Calculated properties

the gas-phase ion-pair formation e⁻ + RhH(CO)2 → RhH(CO)⁻ + CO⁺ + e⁻ by B2GP-PLYP-D3(BJ)//ωB97X-D3(BJ) (remark: not checked against measurements) -> thermodynamic threshold (T = 0 K) 14.39 eV
the gas-phase dissociative electron attachment e⁻ + AlCl2(OtBu) → AlCl(OtBu)⁻ + Cl by B2GP-PLYP-D3(BJ)//ωB97X-D3(BJ) (remark: not checked against measurements) -> thermodynamic threshold (T = 0 K) 3.14 eV
loss of Br⁻ from TaCl4Br on gas-phase electron attachment to leave neutral TaCl4 by ωB97M-V//ωB97X-D3(BJ) (remark: not checked against measurements) -> thermodynamic threshold (T = 0 K) -0.49 eV
gas-phase dissociative ionization e⁻ + InMe2I → InMeI + CH3⁺ + 2 e⁻ by r²SCAN-D4//ωB97X-D3(BJ) (remark: not checked against measurements) -> thermodynamic threshold (T = 0 K) 12.48 eV
the gas-phase dissociative electron attachment e⁻ + WCpH → WCp⁻ + H by CCSD(T)//ωB97X-D3(BJ) (remark: not checked against measurements; a ground state's spin is unsure) -> thermodynamic threshold (T = 0 K) 2.51 eV
gas-phase dissociative electron attachment e⁻ + Pd(allyl)H → PdH⁻ + allyl by ωB97M-V//ωB97X-D3(BJ) (remark: not checked against measurements) -> thermodynamic threshold (T = 0 K) 0.99 eV
SiCl2(NH2)⁻ + Cl dissociation channel of electron attachment to an isolated SiCl3(NH2) molecule by B2GP-PLYP-D3(BJ)//ωB97X-D3(BJ) (remark: not checked against measurements) -> thermodynamic threshold (T = 0 K) 2.52 eV
gas-phase dissociative electron attachment e⁻ + GeMe2Br → GeMe2⁻ + Br by ωB97M-V//ωB97X-D3(BJ) (remark: not checked against measurements) -> thermodynamic threshold (T = 0 K) 1.98 eV
process e⁻ + GeF2(OH)2 → GeF2(OH)⁻ + OH (DEA, gas phase) by r²SCAN-D4//ωB97X-D3(BJ) (remark: not checked against measurements) -> thermodynamic threshold (T = 0 K) 1.06 eV
gas-phase dissociative electron attachment e⁻ + iBu → CH3CH(CH)CH3⁻ + H, parent molecule: isobutyl radical by CCSD(T)//ωB97X-D3(BJ) (remark: not checked against measurements) -> thermodynamic threshold (T = 0 K) 3.96 eV
gas-phase dissociative electron attachment e⁻ + Hdmamp → (CH3)2NCH2C(CH3)2⁻ + OH, parent molecule: 1-dimethylamino-2-methyl-2-propanol by B2GP-PLYP-D3(BJ)//ωB97X-D3(BJ) (remark: not checked against measurements) -> thermodynamic threshold (T = 0 K) 3.84 eV
the gas-phase dissociative electron attachment e⁻ + MoF5(NCO) → MoF4(NCO)⁻ + F by PBE0-D3(BJ)//ωB97X-D3(BJ) (remark: not checked against measurements) -> thermodynamic threshold (T = 0 K) 0.02 eV
the gas-phase dissociative ionization e⁻ + InH2Ph → InH2⁺ + Ph + 2 e⁻ by B2GP-PLYP-D3(BJ)//ωB97X-D3(BJ) (remark: not checked against measurements) -> thermodynamic threshold (T = 0 K) 9.93 eV
the gas-phase dissociative ionization e⁻ + SnCl(NH2) → SnCl⁺ + NH2 + 2 e⁻ by CCSD(T)//ωB97X-D3(BJ) (remark: not checked against measurements) -> thermodynamic threshold (T = 0 K) 10.44 eV
gas-phase dissociative ionization e⁻ + Mo(MeCp)(CO)(NO) → Mo(CO)(NO)⁺ + MeCp + 2 e⁻ by ωB97M-V//ωB97X-D3(BJ) (remark: not checked against measurements; the double hybrid and the other functionals disagree; spin-contaminated) -> thermodynamic threshold (T = 0 K) 11.45 eV
neutral loss of AsH3 on electron ionization of gaseous AlH2(AsH3) (products: AlH2⁺ + AsH3 + 2 e⁻) by ωB97M-V//ωB97X-D3(BJ) (remark: not checked against measurements) -> thermodynamic threshold (T = 0 K) 7.34 eV
gas-phase dissociative ionization e⁻ + c-C4F7 → c-C4F6⁺ + F + 2 e⁻, parent molecule: heptafluorocyclobutyl radical by PBE0-D3(BJ)//ωB97X-D3(BJ) (remark: not checked against measurements) -> thermodynamic threshold (T = 0 K) 13.20 eV
gas-phase electron-impact dissociative ionization ZrCl3(NSi2H6) + e⁻ → NSi2H6⁺ (rearranged) + ZrCl3 + 2e⁻ by B2GP-PLYP-D3(BJ)//ωB97X-D3(BJ) (remark: not checked against measurements) -> thermodynamic threshold (T = 0 K) 10.56 eV
loss of O⁻ from FeOBr2 on gas-phase electron attachment to leave neutral FeBr2 by PBE0-D3(BJ)//ωB97X-D3(BJ) (remark: not checked against measurements) -> thermodynamic threshold (T = 0 K) 0.84 eV
the gas-phase dissociative electron attachment e⁻ + Al(OMe)2 → Al(OMe) + OCH3⁻ by ωB97M-V//ωB97X-D3(BJ) (remark: not checked against measurements) -> thermodynamic threshold (T = 0 K) 1.01 eV
the gas-phase dissociative ionization e⁻ + NbFCl2 → NbFCl + Cl⁺ + 2 e⁻ by ωB97M-V//ωB97X-D3(BJ) (remark: not checked against measurements) -> thermodynamic threshold (T = 0 K) 17.42 eV
gas-phase ion-pair formation e⁻ + AlMe3(NH3) → AlMe2(NH3)⁺ + CH3⁻ + e⁻ by PBE0-D3(BJ)//ωB97X-D3(BJ) (remark: not checked against measurements) -> thermodynamic threshold (T = 0 K) 8.53 eV
gas-phase dissociative electron attachment e⁻ + NsBu2 → CH3CH2CH(CH3)NC(CH3)CH2CH3 + H⁻, parent molecule: di-sec-butylaminyl radical by CCSD(T)//ωB97X-D3(BJ) (remark: not checked against measurements) -> thermodynamic threshold (T = 0 K) 0.47 eV
the gas-phase dissociative ionization e⁻ + BaF2 → BaF + F⁺ + 2 e⁻ by r²SCAN-D4//ωB97X-D3(BJ) (remark: not checked against measurements) -> thermodynamic threshold (T = 0 K) 23.59 eV
neutral loss of CO on electron ionization of gaseous FeF2(CO)3 (products: FeF2(CO)2⁺ + CO + 2 e⁻) by r²SCAN-D4//ωB97X-D3(BJ) (remark: not checked against measurements; a ground state's spin is unsure) -> thermodynamic threshold (T = 0 K) 9.22 eV
the gas-phase dissociative electron attachment e⁻ + Ir(hfac)(cod) → Ir(cod)⁻ + hfac, cod: 1,5-cyclooctadiene, hfac: hexafluoroacetylacetonato by PBE0-D3(BJ)//ωB97X-D3(BJ) (remark: not checked against measurements) -> thermodynamic threshold (T = 0 K) 4.96 eV
gas-phase ion-pair formation e⁻ + Me-amd → CH3NCNCH3⁺ + CH3⁻ + e⁻, parent molecule: the neutral radical of the N,N'-dimethylacetamidinato ligand by B2GP-PLYP-D3(BJ)//ωB97X-D3(BJ) (remark: not checked against measurements) -> thermodynamic threshold (T = 0 K) 9.65 eV
loss of Cl⁻ from GeCl2Br2 on gas-phase electron attachment to leave neutral GeClBr2 by r²SCAN-D4//ωB97X-D3(BJ) (remark: not checked against measurements) -> thermodynamic threshold (T = 0 K) 0.02 eV
the gas-phase dissociative electron attachment e⁻ + NEtMe2 → NEtMe + CH3⁻, parent molecule: ethyldimethylamine by B2GP-PLYP-D3(BJ)//ωB97X-D3(BJ) (remark: not checked against measurements) -> thermodynamic threshold (T = 0 K) 3.20 eV
gas-phase dissociative electron attachment e⁻ + BMe2(SiCl3) → BMe2 + SiCl3⁻ by CCSD(T)//ωB97X-D3(BJ) (remark: not checked against measurements) -> thermodynamic threshold (T = 0 K) 0.96 eV
the gas-phase ion-pair formation e⁻ + BN → N⁺ + B⁻ + e⁻, parent molecule: boron mononitride by r²SCAN-D4//ωB97X-D3(BJ) (remark: not checked against measurements) -> thermodynamic threshold (T = 0 K) 19.02 eV
gas-phase dissociative ionization e⁻ + GaMe2(OAc) → GaMe2 + OAc⁺ (rearranged) + 2 e⁻ by r²SCAN-D4//ωB97X-D3(BJ) (remark: not checked against measurements) -> thermodynamic threshold (T = 0 K) 12.69 eV